{"compound": "ZrCu3", "space_group": "P63/mmc", "system": "(10-10) surface, 9.7 Å film", "method": "HISS", "calculated band gap [eV]": 0.00}
{"compound": "Cs2LiAgBr3Cl", "space_group": "No. 99", "method": "vdW-DF-cx", "calculated band gap [eV]": 2.16}
{"compound": "Nb2Co3Zn2", "space_group": "No. 166", "method": "HSE06", "calculated band gap [eV]": 0.00}
{"compound": "pyrochlore indium disilicate", "method": "rSCAN", "calculated band gap [eV]": 2.66}